Simulation summary

## CH₃OH(ad) → CH₂OH(ad) + H(ad) on Cp/Ru(0001) (Cp precoverage 1.3 × 10¹⁴ cm⁻²), 1.59 nm² cell
harmonic transition-state theory on RPBE//rev-vdW-DF2 results
log10 of the rate constant of the forward reaction in s⁻¹ at 200 °C: 3.7
log10 of the rate constant of the forward reaction in s⁻¹ at 300 °C: 5.2
log10 of the rate constant of the forward reaction in s⁻¹ at 400 °C: 6.2
log10 of the reverse rate constant in s⁻¹ at 300 °C, per site at unit coverages: 5.4

## the reaction Ir(hfac)(CO)2* → Ir(hfac)(CO)* + CO* on Ir(211) precovered with 5.5 H per nm², 1.82 nm² cell, hfac: hexafluoroacetylacetonate
harmonic transition-state theory on optB88-vdW//rev-vdW-DF2 results
remark: the same calculation in rev-vdW-DF2 missed its lab check on clean surfaces' barriers; may be too fast, as any rise to the separated fragments isn't counted
log10 of the rate constant of the forward reaction in s⁻¹ at 200 °C: 12.5
log10 of the rate constant of the forward reaction in s⁻¹ at 300 °C: 12.5
log10 of the rate constant of the forward reaction in s⁻¹ at 400 °C: 12.6
log10 of the reactive sticking probability at 300 °C, assuming no blocking by the layer: 0.0

## the reaction CHCHCCHCHCHCO* → CHCHCHCCHCH* + CO* on Rh(100)
harmonic transition-state theory on optB88-vdW//rev-vdW-DF2 results
remark: the same calculation in rev-vdW-DF2 missed its lab check on barriers
log10 of the rate constant of the forward reaction in s⁻¹ at 200 °C: 4.7
log10 of the rate constant of the forward reaction in s⁻¹ at 300 °C: 6.2
log10 of the rate constant of the forward reaction in s⁻¹ at 400 °C: 7.4
log10 of the reverse rate constant in s⁻¹ at 300 °C, per site at unit coverages: 1.5

## the reaction CH3CH2I* → CH2CH2I* + H* on Mo(110) precovered with 1.1 PhMe per nm², 1.75 nm² cell
harmonic transition-state theory on RPBE//rev-vdW-DF2 results
remark: the path may rise further; only an estimate, as no saddle converged; further bonds break past the saddle
log10 of the rate constant of the forward reaction in s⁻¹ at 200 °C: 8.7
log10 of the rate constant of the forward reaction in s⁻¹ at 300 °C: 9.2
log10 of the rate constant of the forward reaction in s⁻¹ at 400 °C: 9.7